Simulation summary

compound  space group  theory  result
LaInBi3  P2_1/m  r²SCAN+rVV10  ε_2 at 0.5 eV excluding the intraband (Drude) term 70; ε_2 at 0.75 eV excluding the intraband (Drude) term 47; ε_2 at 1 eV excluding the intraband (Drude) term 50; ε_2 at 1.25 eV excluding the intraband (Drude) term 40; ε_2 at 1.5 eV excluding the intraband (Drude) term 34; ε_2 at 2 eV excluding the intraband (Drude) term 28
SrNiCuSi  P-3m1  DFT-r2SCAN  ε_2 at 0.5 eV excluding the intraband (Drude) term 37; ε_2 at 0.75 eV excluding the intraband (Drude) term 25; ε_2 at 1 eV excluding the intraband (Drude) term 12; ε_2 at 1.25 eV excluding the intraband (Drude) term 12; ε_2 at 1.5 eV excluding the intraband (Drude) term 11; ε_2 at 2 eV excluding the intraband (Drude) term 12
Sr3Au8Bi  R3m  DFT-r2SCAN  ε_2 at 3 eV excluding the intraband (Drude) term 10; ε_2 at 5 eV excluding the intraband (Drude) term 4.6
La2Mg2Zn15  R-3m  DFT-r2SCAN  ε_2 at 0.5 eV excluding the intraband (Drude) term 84; ε_2 at 0.75 eV excluding the intraband (Drude) term 60; ε_2 at 1 eV excluding the intraband (Drude) term 56; ε_2 at 1.25 eV excluding the intraband (Drude) term 48; ε_2 at 1.5 eV excluding the intraband (Drude) term 39; ε_2 at 2 eV excluding the intraband (Drude) term 35
Ca2CuAuN  P2_1/m  DFT-r2SCAN  ε_2 at 0.5 eV excluding the intraband (Drude) term 14; ε_2 at 0.75 eV excluding the intraband (Drude) term 9.3; ε_2 at 1 eV excluding the intraband (Drude) term 6.3; ε_2 at 1.25 eV excluding the intraband (Drude) term 3.9; ε_2 at 1.5 eV excluding the intraband (Drude) term 5.8; ε_2 at 2 eV excluding the intraband (Drude) term 9.8
Nb2Pd5Pt5  C2/m  DFT-r2SCAN  ε_2 at 0.5 eV excluding the intraband (Drude) term 84; ε_2 at 0.75 eV excluding the intraband (Drude) term 67; ε_2 at 1 eV excluding the intraband (Drude) term 53; ε_2 at 1.25 eV excluding the intraband (Drude) term 48; ε_2 at 1.5 eV excluding the intraband (Drude) term 47; ε_2 at 2 eV excluding the intraband (Drude) term 37
Pd2Cu2Zn7  Imm2  DFT-r2SCAN  ε_2 at 3 eV excluding the intraband (Drude) term 10; ε_2 at 5 eV excluding the intraband (Drude) term 5.2
Ni2Al  Pnma  DFT-r2SCAN  ε_2 at 3 eV excluding the intraband (Drude) term 8.7; ε_2 at 5 eV excluding the intraband (Drude) term 11
TbOs2  P63/mmc  DFT-r2SCAN  ε_2 at 0.5 eV excluding the intraband (Drude) term 73; ε_2 at 0.75 eV excluding the intraband (Drude) term 61; ε_2 at 1 eV excluding the intraband (Drude) term 49; ε_2 at 1.25 eV excluding the intraband (Drude) term 36; ε_2 at 1.5 eV excluding the intraband (Drude) term 38; ε_2 at 2 eV excluding the intraband (Drude) term 36
V5Ru6Ir  Immm  DFT-r2SCAN  ε_2 at 3 eV excluding the intraband (Drude) term 37; ε_2 at 5 eV excluding the intraband (Drude) term 10
Y2ScZn3  P4/mmm  DFT-r2SCAN  ε_2 at 3 eV excluding the intraband (Drude) term 12; ε_2 at 5 eV excluding the intraband (Drude) term 5.1
MnCoPtGa  F-43m  DFT-r2SCAN  ε_2 at 3 eV excluding the intraband (Drude) term 14; ε_2 at 5 eV excluding the intraband (Drude) term 7.1
Ta5Mo4Pt  P4/mmm  DFT-r2SCAN  ε_2 at 0.5 eV excluding the intraband (Drude) term 109; ε_2 at 0.75 eV excluding the intraband (Drude) term 77; ε_2 at 1 eV excluding the intraband (Drude) term 51; ε_2 at 1.25 eV excluding the intraband (Drude) term 41; ε_2 at 1.5 eV excluding the intraband (Drude) term 33; ε_2 at 2 eV excluding the intraband (Drude) term 25
FeNi3  I4/mmm  DFT-r2SCAN  ε_2 at 3 eV excluding the intraband (Drude) term 13; ε_2 at 5 eV excluding the intraband (Drude) term 4.9
SrPtIn3  I4mm  DFT-r2SCAN  ε_2 at 0.5 eV excluding the intraband (Drude) term 36; ε_2 at 0.75 eV excluding the intraband (Drude) term 29; ε_2 at 1 eV excluding the intraband (Drude) term 30; ε_2 at 1.25 eV excluding the intraband (Drude) term 29; ε_2 at 1.5 eV excluding the intraband (Drude) term 25; ε_2 at 2 eV excluding the intraband (Drude) term 12
Y2Rh5B4  Fmmm  DFT-r2SCAN  ε_2 at 3 eV excluding the intraband (Drude) term 9.8; ε_2 at 5 eV excluding the intraband (Drude) term 8.6